{"formula": "w-AlN", "case": "Ti–Mg defect pair (Ti_{Al}–Mg_{Al}), charge -1, spin 1/2, about Cs symmetry, nucleus: Al with 4 N at 1.84 to 1.90 Å, 3.12 Å from the atom with the most spin, mean of 2 alike", "xc": "r²SCAN on HSE06 geometries", "quadrupole coupling eQVzz/h of ²⁷Al [MHz]": 2.98, "net spin on the atom (in its Voronoi cell) [electrons]": 0.003}
{"formula": "α-Al2O3", "sg": "R-3c", "case": "C on O's site next to C on O's site, charge +1, spin 1/2, about C1 symmetry, nucleus: Al with 5 O at 1.83 to 2.06 Å and 1 C at 2.09 Å, 2.09 Å from the atom with the most spin", "xc": "PBEsol on HSE06 geometries", "quadrupole coupling eQVzz/h of ²⁷Al [MHz]": -6.74, "net spin on the atom (in its Voronoi cell) [electrons]": 0.061}